When gaseous AlH(NH2)2 (name: diamidohydridoaluminium) is calculated with binary-encounter-Bethe (BEB) theory on G0W0 levels//ωB97X-D3(BJ) (remark: not checked against measurements), the electron energy at the peak of the ionization cross section is 70 eV.
When gaseous SnCl2(OMe) (name: dichloro(methoxo)tin) is calculated with binary-encounter-Bethe (BEB) theory on G0W0 levels//ωB97X-D3(BJ) (remark: not checked against measurements), the electron energy at the peak of the ionization cross section is 70 eV.
When gaseous SiH2(NEt2)2 (name: bis(diethylamino)silane (BDEAS)) is calculated with binary-encounter-Bethe (BEB) theory on G0W0 levels//ωB97X-D3(BJ) (remark: not checked against measurements), the electron energy at the peak of the ionization cross section is 72 eV.
When gaseous GaF3(SMe2) (name: (dimethyl sulfide)trifluorogallium) is calculated with binary-encounter-Bethe (BEB) theory on G0W0 levels//ωB97X-D3(BJ) (remark: not checked against measurements), the electron energy at the peak of the ionization cross section is 92 eV.
We ran binary-encounter-Bethe (BEB) theory on G0W0 levels//ωB97X-D3(BJ) on gaseous AlCl(OH) (name: chloro(hydroxo)aluminium) (remark: not checked against measurements) and found that its electron energy at the peak of the ionization cross section is 69 eV.
When gaseous SnMeBr (name: bromo(methyl)tin) is calculated with binary-encounter-Bethe (BEB) theory on G0W0 levels//ωB97X-D3(BJ) (remark: not checked against measurements), the electron energy at the peak of the ionization cross section is 57 eV.
We ran binary-encounter-Bethe (BEB) theory on G0W0 levels//ωB97X-D3(BJ) on gaseous CdI2 (name: cadmium diiodide) (remark: not checked against measurements) and found that its electron energy at the peak of the ionization cross section is 58 eV.
We ran binary-encounter-Bethe (BEB) theory on G0W0 levels//ωB97X-D3(BJ) on gaseous CF3C≡CH (name: 3,3,3-trifluoropropyne) (remark: not checked against measurements) and found that its electron energy at the peak of the ionization cross section is 100 eV.
When gaseous Sb(NMe2)3 (name: tris(dimethylamido)antimony) is calculated with binary-encounter-Bethe (BEB) theory on G0W0 levels//ωB97X-D3(BJ) (remark: not checked against measurements), the electron energy at the peak of the ionization cross section is 70 eV.
When gaseous CH2(SiMe3)2 (name: bis(trimethylsilyl)methane) is calculated with binary-encounter-Bethe (BEB) theory on G0W0 levels//ωB97X-D3(BJ) (remark: not checked against measurements), the electron energy at the peak of the ionization cross section is 68 eV.
When gaseous AlF2Br (name: bromodifluoroaluminium) is calculated with binary-encounter-Bethe (BEB) theory on G0W0 levels//ωB97X-D3(BJ) (remark: not checked against measurements), the electron energy at the peak of the ionization cross section is 82 eV.
We ran binary-encounter-Bethe (BEB) theory on G0W0 levels//ωB97X-D3(BJ) on gaseous As2 (name: diarsenic) (remark: not checked against measurements) and found that its electron energy at the peak of the ionization cross section is 50 eV.
When gaseous SnCl3(hfac) (name: trichloro(hexafluoroacetylacetonato)tin) is calculated with binary-encounter-Bethe (BEB) theory on Hartree-Fock orbitals with an ωB97M-V threshold (remark: not checked against measurements), the electron energy at the peak of the ionization cross section is 94 eV.
We ran binary-encounter-Bethe (BEB) theory on G0W0 levels//ωB97X-D3(BJ) on gaseous Si(iBu)Cl3 (name: trichloro(isobutyl)silane) (remark: not checked against measurements) and found that its electron energy at the peak of the ionization cross section is 70 eV.